Simulation summary

r2SCAN run on Si, pair made of a substitutional S atom and a substitutional C atom (S_{Si}–C_{Si}), ground-state structure at each charge state q finished: lowest eigenvalue of the elastic dipole tensor in charge state +1, with the Fermi level at the VBM (positive for lattice expansion) = -16.5 eV, second-largest principal value of the elastic dipole tensor Pij at q = +1 with the Fermi level at the valence band edge (positive sign for expansion) = -16.5 eV, highest elastic dipole principal value for the defect with charge +1, Fermi level at the top of the valence band (expansion positive) = 3.0 eV
DD-r²SCAN run on alpha-Al2O3, pair made of a Ca-for-Al substitution and a C-for-Al substitution (Ca_{Al}–C_{Al}), ground-state structure at each charge state q (remark: not checked against measurements) finished: lowest eigenvalue of the elastic dipole tensor in charge state -2, with the Fermi level at the VBM (positive for lattice expansion) = 9.2 eV, second-largest principal value of the elastic dipole tensor Pij at q = -2 with the Fermi level at the valence band edge (positive sign for expansion) = 30.5 eV, highest elastic dipole principal value for the defect with charge -2, Fermi level at the top of the valence band (expansion positive) = 49.2 eV
HSE06 run on HfZrO4 in Pc, La on Zr's site next to Y on Hf's site, an ordered alloy, in its lowest form at each charge (remark: not checked against measurements) finished: P_min (q = 0), lowest principal value of the elastic dipole tensor Pij (P > 0 for expansion) = 23.1 eV, middle principal value of the elastic dipole tensor Pij at q = 0 (positive = expands the crystal) = 27.9 eV, maximum eigenvalue of the elastic dipole tensor Pij for q = 0 (positive = expansive) = 33.7 eV
r2SCAN run on hafnon (HfSiO4), pair made of a P-for-Si substitution and a B-for-Si substitution (P_{Si}–B_{Si}), ground-state structure at each charge state q (remark: not checked against measurements) finished: P_min (q = 0), lowest principal value of the elastic dipole tensor Pij (P > 0 for expansion) = -20.0 eV, middle principal value of the elastic dipole tensor Pij at q = 0 (positive = expands the crystal) = -10.6 eV, maximum eigenvalue of the elastic dipole tensor Pij for q = 0 (positive = expansive) = -10.3 eV
HSEsol run on β-Ga2O3 in C2/m, pair made of a Li interstitial and a Ca-for-Ga substitution (Li_{i}–Ca_{Ga}), ground-state structure at each charge state q (remark: the supercell may bias an open shell's anisotropy; not checked against measurements) finished: lowest eigenvalue of the elastic dipole tensor in charge state +1, with the Fermi level at the VBM (positive for lattice expansion) = 9.4 eV, second-largest principal value of the elastic dipole tensor Pij at q = +1 with the Fermi level at the valence band edge (positive sign for expansion) = 21.7 eV, highest elastic dipole principal value for the defect with charge +1, Fermi level at the top of the valence band (expansion positive) = 24.4 eV
HSE06 run on α-quartz SiO2 in P3221, C on Si's site next to a vacancy of Si, in its lowest form at each charge (remark: depends on the cell's size; not checked against measurements) finished: P_min (q = 0), lowest principal value of the elastic dipole tensor Pij (P > 0 for expansion) = -32.9 eV, middle principal value of the elastic dipole tensor Pij at q = 0 (positive = expands the crystal) = -12.2 eV, maximum eigenvalue of the elastic dipole tensor Pij for q = 0 (positive = expansive) = 15.6 eV
HSE06 run on O1 Zn1, Pt-for-Zn substitution (Pt_{Zn}), ground-state structure at each charge state q (remark: the spin is unsure; not checked against measurements) finished: lowest eigenvalue of the elastic dipole tensor in charge state +2, with the Fermi level at the VBM (positive for lattice expansion) = 7.4 eV, second-largest principal value of the elastic dipole tensor Pij at q = +2 with the Fermi level at the valence band edge (positive sign for expansion) = 14.3 eV, highest elastic dipole principal value for the defect with charge +2, Fermi level at the top of the valence band (expansion positive) = 14.3 eV
r2SCAN run on monoclinic HfO2, pair made of a S-for-O substitution and an Al-for-Hf substitution (S_{O}–Al_{Hf}), ground-state structure at each charge state q (remark: not checked against measurements) finished: lowest eigenvalue of the elastic dipole tensor in charge state -1, with the Fermi level at the VBM (positive for lattice expansion) = 6.0 eV, second-largest principal value of the elastic dipole tensor Pij at q = -1 with the Fermi level at the valence band edge (positive sign for expansion) = 13.6 eV, highest elastic dipole principal value for the defect with charge -1, Fermi level at the top of the valence band (expansion positive) = 20.4 eV
HSE06 run on diamond-cubic Ge in Fd-3m, P on Ge's site next to S on Ge's site, in its lowest form at each charge finished: lowest eigenvalue of the elastic dipole tensor in charge state +1, with the Fermi level at the VBM (positive for lattice expansion) = -5.8 eV, second-largest principal value of the elastic dipole tensor Pij at q = +1 with the Fermi level at the valence band edge (positive sign for expansion) = -5.8 eV, highest elastic dipole principal value for the defect with charge +1, Fermi level at the top of the valence band (expansion positive) = 12.2 eV
r2SCAN run on Ga1 N1, pair made of a Sc-for-Ga substitution and an O-for-N substitution (Sc_{Ga}–O_{N}), ground-state structure at each charge state q (remark: not checked against measurements) finished: lowest eigenvalue of the elastic dipole tensor in charge state +1, with the Fermi level at the VBM (positive for lattice expansion) = 2.7 eV, second-largest principal value of the elastic dipole tensor Pij at q = +1 with the Fermi level at the valence band edge (positive sign for expansion) = 8.8 eV, highest elastic dipole principal value for the defect with charge +1, Fermi level at the top of the valence band (expansion positive) = 10.5 eV
HSE06 run on wurtzite AlN in P63mc, Be on Al's site next to Zn on Al's site, in its lowest form at each charge (remark: not checked against measurements) finished: lowest eigenvalue of the elastic dipole tensor in charge state -1, with the Fermi level at the VBM (positive for lattice expansion) = -7.5 eV, second-largest principal value of the elastic dipole tensor Pij at q = -1 with the Fermi level at the valence band edge (positive sign for expansion) = 4.4 eV, highest elastic dipole principal value for the defect with charge -1, Fermi level at the top of the valence band (expansion positive) = 4.7 eV
DD-r²SCAN run on monoclinic ZrO2 in P21/c, Sr on Zr's site next to a vacancy of O, in its lowest form at each charge (remark: the supercell may bias an open shell's anisotropy; not checked against measurements) finished: lowest eigenvalue of the elastic dipole tensor in charge state -1, with the Fermi level at the VBM (positive for lattice expansion) = 5.4 eV, second-largest principal value of the elastic dipole tensor Pij at q = -1 with the Fermi level at the valence band edge (positive sign for expansion) = 10.8 eV, highest elastic dipole principal value for the defect with charge -1, Fermi level at the top of the valence band (expansion positive) = 17.7 eV